Computed values

Calculations on the Zn monomer at an A step (square microfacet) on Ir(111) with transition-state theory on PBEsol with r2SCAN+rVV10's prefactor (remark: the same calculation in r2SCAN+rVV10 missed its lab check on barriers) yield a terrace site-to-site jump frequency per path at 25 °C of 1.4e+10 s⁻¹ and a terrace site-to-site jump frequency per path at 100 °C of 3.8e+10 s⁻¹. Calculations on a single Ni adatom at a B step (with a triangular microfacet) of Au(111) with transition-state theory on r2SCAN+rVV10 (remark: this method missed its lab check on barriers; the adatom is metastable, as it's lower once it enters or rearranges the surface) yield a terrace site-to-site jump frequency per path at 25 °C of 1.9e+10 s⁻¹ and a terrace site-to-site jump frequency per path at 100 °C of 4.6e+10 s⁻¹. Calculations on the Sb monomer at an A step (square microfacet) on Ru(0001) with transition-state theory on RPBE with PBEsol's prefactor (remark: the same calculation in r2SCAN+rVV10 missed its lab check on barriers) yield a terrace site-to-site jump frequency per path at 25 °C of 1.4e+09 s⁻¹, a terrace site-to-site jump frequency per path at 100 °C of 5.9e+09 s⁻¹, a terrace site-to-site jump frequency per path at 250 °C of 3.1e+10 s⁻¹ and a terrace site-to-site jump frequency per path at 400 °C of 7.7e+10 s⁻¹. Calculations on the Ir monomer at an A step (square microfacet) on Pd(111) with transition-state theory on PBEsol (remark: the same calculation in r2SCAN+rVV10 missed its lab check on barriers; the adatom is metastable, as it's lower once it enters or rearranges the surface; functionals disagree on its spin; only a scale, as the barrier is under 3 kT) yield a terrace site-to-site jump frequency per path at 25 °C of 1.5e+11 s⁻¹, a terrace site-to-site jump frequency per path at 100 °C of 2.6e+11 s⁻¹, a terrace site-to-site jump frequency per path at 250 °C of 4.8e+11 s⁻¹ and a terrace site-to-site jump frequency per path at 400 °C of 6.7e+11 s⁻¹. Calculations on a single Cr adatom at a triangular-microfacet step edge (B step) on the (111) face of Pt with transition-state theory on RPBE with PBEsol's prefactor (remark: the same calculation in r2SCAN+rVV10 missed its lab check on barriers) yield a terrace site-to-site jump frequency per path at 25 °C of 6.4e+09 s⁻¹, a terrace site-to-site jump frequency per path at 100 °C of 2.2e+10 s⁻¹ and a terrace site-to-site jump frequency per path at 250 °C of 8.7e+10 s⁻¹. Calculations on a single Rh adatom at an Bi-substituted A-type step of Rh(111), with every second edge atom replaced by Bi with transition-state theory on PBEsol (remark: the same calculation in r2SCAN+rVV10 missed its lab check on barriers; the adatom is metastable, as it's lower once it enters or rearranges the surface; the added element's arrangement is assumed; the prefactor is assumed, and may be tenfold off) yield a terrace site-to-site jump frequency per path at 25 °C of 2.4e+10 s⁻¹ and a terrace site-to-site jump frequency per path at 100 °C of 6.6e+10 s⁻¹.